formula, space group, experimental value, theory, Debye temperature (elastic) [K]
PtS8Sn3, R-3m, -, PBE, 272.1
Heusler Co2SnZr, -, -, r²SCAN, 418.2
ordered In0.5Ga0.5AlO3, R3, -, PBE, 629.0
fcc nickel, -, "Debye temperature 440 K (calorimetric, fit at T near theta/2)", PBEsol, 513.1
ordered Sn0.5Si1.5GeC, Pm, -, SevenNet-0 (machine-learned potential), 368.9
As2Ga3P, I-4m2, -, LDA, 369.2
AlAs6In5, Cm, -, MACE-MPA-0 (machine-learned potential), 227.9
Be4HgSSe4, Imm2, -, PBEsol, 350.9